Computed values

α-cristobalite SiO2(101) with 4.9 Q3 silanols (single Si-OH) per nm², reaction O-InMe(dmp)* + O3 → O-In(dmp)(OOOMe)* (oxidant's insertion; following O-H* + InMe2(dmp) → O-InMe(dmp)* + CH4; the grafted In is bonded to one O of the surface; dmp = 3-dimethylaminopropyl), 1.63 nm² cell; RPBE//r²SCAN+rVV10 (remark: not checked against measurements; an electron probably moves on adsorption; the surface has already gained unpaired spins); adsorption energy prior to reaction, negative for binding: 0.17 eV